DFT results

According to TASK, YScInN3(001) surface in P4/nmm (13.9 Å thick layer) has a calculated VBM–CBM gap of 1.2 eV.

According to HSE06+D3, MgAu2F8 in C2/m has a calculated VBM–CBM gap of 3.8 eV.

According to HSE06, Mg2Pd6B in Fm-3m has a calculated VBM–CBM gap of 0.0 eV.

At the PBEsol level, the (110) surface of RuFeAl2 in Fm-3m (6.2 Å film) shows a calculated VBM–CBM gap of 0.0 eV.

At the PBEsol level, Hf3Ti9Ga4N2 in Fmmm shows a calculated VBM–CBM gap of 0.0 eV.

At the SCAN level, a sheet of HfTeHI in R3m (1L) shows a calculated VBM–CBM gap of 2.0 eV.

According to vdW-DF-cx, Zn3STeSe in Cc has a calculated VBM–CBM gap of 1.4 eV.

At the HSEsol level, Ba2CaUO6(010) surface in P21/c (9.1 Å thick layer) shows a calculated VBM–CBM gap of 3.4 eV.

At the GW (G₀W₀@HSE06) level, Y3ScRh4Te4 in P-43m shows a calculated VBM–CBM gap of 0.8 eV.

At the PBEsol level, InBi(11-20) surface in P63mc (9.5 Å thick layer) shows a calculated VBM–CBM gap of 0.5 eV.

According to HSE06, Y2IrSi2 in P4/mbm has a calculated VBM–CBM gap of 0.0 eV.

According to HSE06, ordered BaPd3Ga0.5Al0.5(11-20) surface in R-3 (6.6 Å thick layer) has a calculated VBM–CBM gap of 0.0 eV.